Calculated properties

Na<sub>2</sub>Zn<sub>3</sub>Te<sub>4</sub> in #215 | PET-OMAD-S (machine-learned potential) | shear modulus (Hill average) 7.02 GPa | Young's modulus (Hill average) 19.60 GPa | elastic constant C11 45.84 GPa | elastic constant C12 24.81 GPa | elastic constant C44 5.32 GPa